DFT-HSE06 predicts that trigonal Sr3Cu2Mg2P4 in No. 164 has a calculated E_g (direct) of 1.716 eV, a hole effective mass m_h* harmonically averaged over directions of 0.232 m₀, a modulus of rigidity (Hill average) of 46.77 GPa, an isotropic Young's modulus in the Voigt–Reuss–Hill (VRH) scheme of 112.4 GPa, a second-order elastic constant C11 of 136.7 GPa and a second-order elastic constant C12 of 35.75 GPa.